{"compound": "ScIBr", "space_group": "P21/m", "system": "free-standing 2D crystal, 3L", "method": "r²SCAN+D3(BJ)", "cleavage energy [J/m²]": 0.23}
{"compound": "SiSSe", "space_group": "Cmmm", "system": "Sn_Si defect, 1/8 substitution", "method": "r²SCAN+D3(BJ)", "unit-cell edge length a [Å]": 8.504, "unit-cell edge length b [Å]": 10.11, "lattice parameter c [Å]": 3.552, "average distance from the impurity site to the 4 nearest atoms [Å]": 2.464, "volume change per atom [%]": 2.812}
{"compound": "GaCo6Fe5", "space_group": "Immm", "system": "(001) surface, film thickness 11.9 Å", "method": "SevenNet-l3i5 (machine-learned potential)", "surface energy per unit area [J/m²]": 2.28}
{"compound": "SnSi4", "space_group": "Imma", "method": "hybrid DFT (HSE06)", "computed widest band gap in the vicinity of the Fermi level [eV]": 0.572, "computed gap between the highest occupied and lowest unoccupied levels [eV]": 0.572}
{"compound": "LaMnSbO6", "space_group": "P312", "system": "(11-20) surface, 5.1 Å film", "method": "TASK", "ionization potential [eV]": 6.42}
{"compound": "TaMo2VS8", "space_group": "Pmm2", "method": "rVV10", "average DOS within approximately ±0.4 eV of the Fermi level [states/eV per atom]": 0.550}
{"compound": "Ca2ZrO4", "space_group": "Pbam", "method": "DFT (PBEsol)", "incompressibility [GPa]": 132}
{"compound": "Al2Hf6N", "space_group": "Fm-3m", "system": "C_i× defect, 36-atom supercell, referenced to the pure elements", "method": "hybrid DFT (HSE06)", "remark": "doubtful: it includes the strain energy of another functional's geometry", "E_f [eV]": -0.81}
{"compound": "Ag2PdY3", "space_group": "P4/mmm", "system": "Pt_Pd defect, 1/4 substitution", "method": "hybrid DFT (HSE06)", "average DOS within approximately ±0.4 eV of the Fermi level [states/eV per atom]": 0.589}
{"compound": "Ga4In2P5Sb", "space_group": "Cm", "system": "Vac_Ga× defect (site 4 of 4), 36-atom supercell, referenced to the pure elements", "method": "DFT (r2SCAN)", "remark": "doubtful: it includes the strain energy of another functional's geometry", "E_f [eV]": 4.28}
{"compound": "PtRh5Cr6", "space_group": "Immm", "method": "DFT (LDA)", "computed electronic band gap [eV]": 0.00}
{"compound": "AlNb14Ti", "space_group": "P4/mmm", "system": "Vac_Nb× defect (site 3 of 5), 32 atoms per supercell", "method": "MS1", "average DOS within approximately ±0.4 eV of the Fermi level [states/eV per atom]": 1.202}
{"compound": "tetragonal CdCu2GeSe4", "system": "Nb_Cd defect, 1/4 substitution", "method": "PBEsol+DMFT", "largest local d moment surviving at long times in the paramagnet [μB]": 0.593, "maximum short-time (τ = 0) d-shell moment [μB]": 1.767}
{"compound": "Pb2HfZrO6", "space_group": "R-3", "method": "hybrid DFT (HSE06)", "median energy of optical transitions [eV]": 7.839}
{"compound": "AsNbO4", "space_group": "P-1", "system": "Nb_As× defect, 36 atoms per supercell", "method": "rVV10", "total spin magnetic moment of the cell [μB]": 2, "largest atomic spin magnetic moment [μB]": 0.470}
{"compound": "Zn9ScMg2", "space_group": "C2/m", "system": "Vac_Mg× defect, 36-atom supercell, referenced to the pure elements", "method": "PET-OMat-S (machine-learned potential)", "E_f [eV]": 1.15}
{"compound": "Bi2FeF8", "space_group": "C2/m", "system": "(010) surface, film thickness 7.3 Å", "method": "hybrid DFT (HSE06)", "magnetic moment per atom [μB/atom]": 0.36}
{"compound": "Al5Co2", "space_group": "P63/mmc", "system": "Cu_Al defect (next to 6 Al and 6 Co), 1/20 substitution", "method": "hybrid DFT (HSE06)", "average DOS within approximately ±0.4 eV of the Fermi level [states/eV per atom]": 0.286}
{"compound": "SrBaNH", "space_group": "Cm", "method": "optB88-vdW", "remark": "doubtful: it includes the strain energy of another functional's geometry", "Ba2NH–Sr2NH mixing energy (P-3m1 endmembers as reference) [meV atom⁻¹]": 6.248}
{"compound": "La3Y2ScTe6", "space_group": "C2/m", "method": "DFT (r2SCAN)", "unit-cell edge length a [Å]": 19.47, "unit-cell edge length b [Å]": 4.411, "lattice parameter c [Å]": 8.957}
{"compound": "Sc5SeS5", "space_group": "C2/m", "system": "(100) surface, film thickness 10.9 Å", "method": "DFT (PBEsol)", "E_vac − E_F [eV]": 3.57}
{"compound": "Ti2ZrMoSe8", "space_group": "C2/m", "system": "sheet, 1 layer", "method": "rVV10", "average DOS within approximately ±0.2 eV of the Fermi level [states/eV per atom]": 0.418, "spin polarization around the Fermi energy [%]": 18.95, "largest atomic spin magnetic moment [μB]": 1.217}
{"compound": "K2HOCl", "space_group": "P21/m", "method": "DFT (r2SCAN)", "volume [Å^3/atom]": 21.0}
{"compound": "Al4RhTi7C4", "space_group": "Aem2", "system": "two solute atoms far from each other", "method": "DFT (LDA)", "average DOS within approximately ±0.4 eV of the Fermi level [states/eV per atom]": 0.580}
{"compound": "CuC2N3", "space_group": "Cmcm", "method": "DD-RSH-CAM", "computed widest band gap in the vicinity of the Fermi level [eV]": 4.600, "computed gap between the highest occupied and lowest unoccupied levels [eV]": 4.600}
{"compound": "SnCu4Ba2Sb3", "space_group": "P-4m2", "system": "Vac_Sb× defect (5-fold site), 30 atoms per supercell", "method": "BEEF-vdW", "average DOS within approximately ±0.4 eV of the Fermi level [states/eV per atom]": 0.380}
{"compound": "CrPd2Au6", "space_group": "C2/m", "method": "WC", "remark": "not the ground state", "average DOS within approximately ±0.2 eV of the Fermi level [states/eV per atom]": 0.447, "spin polarization around the Fermi energy [%]": 26.65, "largest atomic spin magnetic moment [μB]": 3.757}
{"compound": "Ga3Pt2Sc3", "space_group": "P-62m", "method": "MACE-MPA-0 (machine-learned potential)", "incompressibility [GPa]": 87}
{"compound": "alpha-WB", "space_group": "I41/amd", "system": "(100) surface, 7.8 Å film", "method": "DFT (PBEsol)", "surface energy per unit area [J/m²]": 4.02}
{"compound": "ScCdMgLiTe4", "space_group": "C2", "method": "WC", "remark": "doubtful: it includes the strain energy of another functional's geometry", "LiCd2ScTe4–LiMg2ScTe4 mixing energy (I-42m endmembers as reference) [meV atom⁻¹]": 0.778}
{"compound": "SnCu2Zr", "space_group": "P63/mmc", "system": "Vac_Sn× defect, 32 atoms per supercell", "method": "HISS", "average DOS within approximately ±0.4 eV of the Fermi level [states/eV per atom]": 0.219}
{"compound": "Zn4Cu4Hf", "space_group": "I4/mmm", "system": "(100) surface, film thickness 12.6 Å", "method": "vdW-DF2", "E_vac − E_F [eV]": 5.01}